Relaxed structures from a DFT study of NH2 adsorbed on Sc/Si-terminated ScSi(010) (axes c < a < b)

They can include metastable forms and reference structures, such as a clean host or a free molecule. Learned potentials proposed many of the starting structures, and made any amorphous part.

A slab (H2NSc32Si32), relaxed in rev-vdW-DF2 with the first 32 atoms held:
67
Lattice="10.8048 0 0 -0.896 10.7675 0 0 0 22.5" pbc="T T F"
Sc 0.619 0.673 6
Sc 6.022 0.673 6
Sc 3.096 3.365 6
Sc 8.499 3.365 6
Sc 0.171 6.057 6
Sc 5.574 6.057 6
Sc 2.648 8.749 6
Sc 8.051 8.749 6
Si 3.321 0.673 6.562
Si 8.723 0.673 6.562
Si 0.395 3.365 6.562
Si 5.798 3.365 6.562
Si 2.873 6.057 6.562
Si 8.275 6.057 6.562
Si -0.053 8.749 6.562
Si 5.35 8.749 6.562
Si 4.559 2.019 8.182
Si 9.961 2.019 8.182
Si 1.634 4.711 8.182
Si 7.036 4.711 8.182
Si 4.111 7.403 8.182
Si 9.514 7.403 8.182
Si 1.186 10.095 8.182
Si 6.588 10.095 8.182
Sc 1.858 2.019 8.744
Sc 7.26 2.019 8.744
Sc 4.335 4.711 8.744
Sc 9.738 4.711 8.744
Sc 1.41 7.403 8.744
Sc 6.812 7.403 8.744
Sc 3.887 10.095 8.744
Sc 9.289 10.095 8.744
Sc 4.559 2.019 10.937
Sc 9.961 2.019 10.938
Sc 1.653 4.693 10.924
Sc 4.111 7.403 10.938
Sc 9.513 7.403 10.949
Sc 6.569 10.112 10.924
Sc 7.051 4.727 10.957
Sc 1.171 10.078 10.957
Si 1.858 1.997 11.504
Si 7.26 2.041 11.504
Si 4.357 4.713 11.504
Si 9.743 4.703 11.491
Si 1.419 7.398 11.491
Si 6.804 7.407 11.491
Si 3.865 10.093 11.504
Si 9.284 10.103 11.491
Si 0.244 5.99 13.052
Si 7.979 8.815 13.052
Si 0.609 0.629 13.18
Si 6.005 0.688 13.16
Si 3.113 3.349 13.16
Si 8.509 3.409 13.18
Si 5.617 6.07 13.18
Si 2.605 8.735 13.18
Sc 3.307 0.659 13.593
Sc 8.704 0.7 13.57
Sc 0.415 3.338 13.57
Sc 5.811 3.379 13.593
Sc 2.901 6.04 13.57
Sc 5.321 8.766 13.57
Sc 8.415 6.209 13.748
Sc -0.193 8.596 13.748
N 9.512 7.404 15.325
H 10.12 6.844 15.936
H 8.903 7.965 15.934

A slab (H2NSc32Si32), relaxed in rev-vdW-DF2 with the first 32 atoms held:
67
Lattice="10.8048 0 0 -0.896 10.7675 0 0 0 22.5" pbc="T T F"
Sc 0.619 0.673 6
Sc 6.022 0.673 6
Sc 3.096 3.365 6
Sc 8.499 3.365 6
Sc 0.171 6.057 6
Sc 5.574 6.057 6
Sc 2.648 8.749 6
Sc 8.051 8.749 6
Si 3.321 0.673 6.562
Si 8.723 0.673 6.562
Si 0.395 3.365 6.562
Si 5.798 3.365 6.562
Si 2.873 6.057 6.562
Si 8.275 6.057 6.562
Si -0.053 8.749 6.562
Si 5.35 8.749 6.562
Si 4.559 2.019 8.182
Si 9.961 2.019 8.182
Si 1.634 4.711 8.182
Si 7.036 4.711 8.182
Si 4.111 7.403 8.182
Si 9.514 7.403 8.182
Si 1.186 10.095 8.182
Si 6.588 10.095 8.182
Sc 1.858 2.019 8.744
Sc 7.26 2.019 8.744
Sc 4.335 4.711 8.744
Sc 9.738 4.711 8.744
Sc 1.41 7.403 8.744
Sc 6.812 7.403 8.744
Sc 3.887 10.095 8.744
Sc 9.289 10.095 8.744
Sc 4.608 2.017 10.944
Sc 9.98 2.033 10.929
Sc 7.043 4.662 10.944
Sc 1.628 4.76 10.944
Sc 4.062 7.405 10.944
Sc 9.495 7.388 10.929
Sc 1.199 10.114 10.929
Sc 6.576 10.075 10.929
Si 1.895 2.059 11.438
Si 6.775 7.363 11.438
Si 7.304 1.979 11.543
Si 4.335 4.711 11.491
Si 9.738 4.711 11.52
Si 1.366 7.443 11.542
Si 3.887 10.095 11.52
Si 9.29 10.095 11.515
Si 0.705 0.767 13.037
Si 7.965 8.655 13.036
Si 3.108 3.378 13.145
Si 5.562 6.044 13.145
Si 6.081 0.65 13.203
Si 8.526 3.307 13.203
Si 0.144 6.114 13.203
Si 2.589 8.771 13.203
Sc 3.351 0.7 13.567
Sc 0.42 3.397 13.567
Sc 5.804 3.359 13.58
Sc 8.251 6.024 13.567
Sc 2.866 6.062 13.58
Sc 5.32 8.722 13.567
Sc 8.889 0.52 13.761
Sc -0.218 8.901 13.76
N 9.289 10.094 15.27
H 8.73 9.486 15.883
H 9.848 10.701 15.884
